Computed values

With DD-PBE0, we obtain for O vacancy in a-InGaZnO4 (quench rate 3 K/ps) (31 sampled electron trap sites, E_F at the CBM) (remark: a learned potential made the glass; not checked against measurements) a fraction of sites with thermodynamically stable charge state 0 of 81 % and a fraction of sites with thermodynamically stable charge state +2 of 19 %.